O-covered Mo(110) (0.50 ML, threefold sites, 2×1), surface Mo atom (bonded to 2 O and 10 Mo, and to C of the adsorbate; 1.0 Å below the adsorbate-free surface's top heavy atom) beside intact adsorbed tricarbonyl(1,3-cyclohexadiene)ruthenium, coverage 0.89 per nm² / PBEsol ΔSCF on r²SCAN+rVV10 geometries (remark: its lab check passed, but had no case like this; at best metastable, as a reacted form is lower) / Mo 3d5/2 core-level binding energy relative to EF (calibrated against one experimental peak): 228.19 eV / Mo 3d5/2 chemical shift referenced to the substrate's own Mo 3d5/2 line: 0.29 eV